DFT results

At the DFT (LDA) level, Cl substituting for Se (Cl<sub>Se</sub>) (site 2 of 3) in triclinic Rb<sub>2</sub>Sb<sub>2</sub>SSe<sub>3</sub> in P1 (1 out of 12) shows a net spin moment of the cell of 1 μB and a largest spin moment on one atom of 0.720 μB.
According to r2SCAN+rVV10, Zn substituting for Cu (Zn<sub>Cu</sub>) in tetragonal CFTS (Cu<sub>2</sub>FeSnS<sub>4</sub>) in I-42m (1 out of 8) (remark: not the ground state) has a net spin moment of the cell of 15.05 μB and a largest spin moment on one atom of 3.263 μB.
At the r2SCAN+D3(BJ)-ATM level, In substituting for Si in akimotoite (MgSiO3) in R-3 (1 in 8) shows a net spin moment of the cell of 1 μB and a largest spin moment on one atom of 0.091 μB.
According to r2SCAN+rVV10, Co substituting for Zn (Co<sub>Zn</sub>) in stannite copper zinc germanium sulfide in I-42m (1 out of 4) has a net spin moment of the cell of 3 μB and a largest spin moment on one atom of 2.298 μB.
At the DFT-HSE06 level, Ru substituting for Cr (Ru<sub>Cr</sub>) in L12 Pt<sub>3</sub>Cr (1 out of 8) (remark: doubtful) shows a net spin moment of the cell of 32.56 μB.
At the r2SCAN+rVV10 level, substitutional Te (Te<sub>Si</sub>) in diamond cubic silicon in Fd-3m (1 out of 54) (remark: doubtful: the moment doesn't fit the electron count, so bands are partly filled on this k-mesh) shows a net spin moment of the cell of 1.348 μB and a largest spin moment on one atom of 0.045 μB.
According to WC, Cl substituting for Te (Cl<sub>Te</sub>) in stannite HgCu<sub>2</sub>SiTe<sub>4</sub> (1 out of 16) (remark: doubtful: the moment doesn't fit the electron count, so bands are partly filled on this k-mesh) has a net spin moment of the cell of 0.843 μB and a largest spin moment on one atom of 0.340 μB.
According to HSEsol, a W_Nb center (site 3 of 3) in a sheet of Nb3ReSe8 (sublattice concentration 1/9) has a net spin moment of the cell of 1 μB and a largest spin moment on one atom of 0.391 μB.
According to SOGGA, Sb substituting for Si (Sb<sub>Si</sub>) in monoclinic GaLiSi<sub>2</sub>O<sub>6</sub> in C2/c (1 out of 8) has a net spin moment of the cell of 1 μB and a largest spin moment on one atom of 0.219 μB.
According to r2SCAN+D3(BJ)-ATM, P substituting for S in Be2Zn3SSe4 in I-4m2 (1 in 5) has a net spin moment of the cell of 1 μB and a largest spin moment on one atom of 0.329 μB.
At the rev-vdW-DF2+U level, neutral antisite As on the Ga sublattice (As<sub>Ga</sub>) (site 1 of 5) in orthorhombic AlGa<sub>5</sub>As<sub>2</sub>Sb<sub>4</sub> in Pmm2 (24-site supercell) shows a net spin moment of the cell of 0.001 μB and a largest spin moment on one atom of 0.000 μB.
According to DFT-PBEsol, Pb substituting for W (site 2 of 2) in monoclinic WO3 in P21/c (1 in 8) (remark: doubtful: the moment doesn't fit the electron count, so bands are partly filled on this k-mesh) has a net spin moment of the cell of 1.761 μB and a largest spin moment on one atom of 0.159 μB.
According to DFT-PBEsol, a neutral vacancy on the Mg sublattice (V<sub>Mg</sub>) in orthorhombic magnesium zinc oxide (MgZn<sub>2</sub>O<sub>3</sub>) in Pmn2<sub>1</sub> (48-site supercell) (remark: doubtful: the moment doesn't fit the electron count, so bands are partly filled on this k-mesh) has a net spin moment of the cell of 1.8 μB and a largest spin moment on one atom of 0.237 μB.
According to r2SCAN+rVV10, Pb substituting for Sn in Na2CoSnO4 in P2/m (1 in 4) has a net spin moment of the cell of 12 μB and a largest spin moment on one atom of 2.637 μB.
At the r2SCAN+D3(BJ) level, Pb substituting for Ga (Pb<sub>Ga</sub>) (site 5 of 7) in trigonal AlGa<sub>7</sub>Te<sub>4</sub>Se<sub>4</sub> in P3m1 (1 out of 21) (remark: doubtful) shows a net spin moment of the cell of 0.250 μB and a largest spin moment on one atom of 0.041 μB.
According to DFT (LDA), Mo substituting for Ge (6-fold site) in Ge3N4 in I41/amd (1 in 12) (remark: doubtful: the moment doesn't fit the electron count, so bands are partly filled on this k-mesh) has a net spin moment of the cell of 1.597 μB and a largest spin moment on one atom of 1.153 μB.
At the DFT-r2SCAN level, Au substituting for Zn (Au<sub>Zn</sub>) in tetragonal magnesium zinc oxide (Mg<sub>5</sub>ZnO<sub>6</sub>) in P4/mmm (1 out of 4) (remark: doubtful) shows a net spin moment of the cell of 0.375 μB and a largest spin moment on one atom of 0.170 μB.
At the DFT-r2SCAN level, Se substituting for P (Se<sub>P</sub>) in orthorhombic Al<sub>4</sub>PAsSb<sub>2</sub> in Amm2 (1 out of 4) (remark: doubtful) shows a net spin moment of the cell of 0.111 μB and a largest spin moment on one atom of 0.019 μB.
According to DFT-PBEsol, Zn substituting for Fe (Zn<sub>Fe</sub>) in monoclinic cesium iron oxide (Cs<sub>4</sub>Fe<sub>2</sub>O<sub>5</sub>) in C2/c (1 out of 8) (remark: not the ground state) has a net spin moment of the cell of 34 μB and a largest spin moment on one atom of 3.539 μB.
According to mBJ, Mn substituting for vanadium (Mn<sub>V</sub>) in wolframite-type indium vanadate in P2/c (1 out of 4) has a net spin moment of the cell of 2 μB and a largest spin moment on one atom of 2.325 μB.
According to DFT-PBEsol, Cr substituting for Mn in SrMn2F6 in C2/m (1 in 8) (remark: not the ground state) has a net spin moment of the cell of 39 μB and a largest spin moment on one atom of 4.290 μB.
At the TM level, Se substituting for C (site 4 of 4) in 8H-SiC in P63mc (12.5% Se) (remark: doubtful) shows a net spin moment of the cell of 0.169 μB and a largest spin moment on one atom of 0.071 μB.
At the DFT-PBEsol level, Ti substituting for Mg (Ti<sub>Mg</sub>) in wurtzite magnesium telluride (1 out of 24) shows a net spin moment of the cell of 2 μB and a largest spin moment on one atom of 1.594 μB.
According to DFT-PBEsol, neutral antisite Co on the Sb sublattice (Co<sub>Sb</sub>) (9-fold site) in tetragonal niobium cobalt antimonide (Nb<sub>4</sub>Co<sub>5</sub>Sb<sub>5</sub>) in I-4 (28-site supercell) has a net spin moment of the cell of 2 μB and a largest spin moment on one atom of 1.619 μB.